Ca16BiMo15O48 [P1] / r2SCAN+U / K0: 168 GPa
TbNiZn [P-62m] / r2SCAN / K0: 95 GPa
scandium carbodiimide [R-3c] / r2SCAN / K0: 88 GPa
Hf2NbTe2 [I4/mmm] / r2SCAN+rVV10 / shear modulus: 38 GPa / elastic modulus (E): 95 GPa
Co3Al3Si4 (111) surface [Im-3m], no spin / r2SCAN / E_surf: 1.62 J/m2
Cs2BaNb2O7 (001) surface [C2/m] / r2SCAN / E_surf: 0.08 J/m2
Sr3Ga2O6 [P1] / r2SCAN+rVV10 / theoretical density: 4.71 g cm⁻³ / E_compound − E_competing phases: 45 meV atom⁻¹ / cohesive energy (E_coh): 5.31 eV atom⁻¹
3C-silver / r2SCAN+rVV10 / average surface energy of the equilibrium crystal shape: 1.259 J/m2 / area fraction of the dominant facet family in the Wulff shape: 46 % / particle flatness (Wulff model): 1 / elongation of the equilibrium crystal habit: 1 / sphericity (Wulff construction): 0.96 / E_f of a 5 nm nanoparticle: 0.169 eV atom⁻¹; vs lab value: mean surface energy 1.086 J/m²